First-principles data

sinoite (disilicon dinitride oxide), +2% isotropic strain within the (100) plane | LDA | calculated band gap 4.64 eV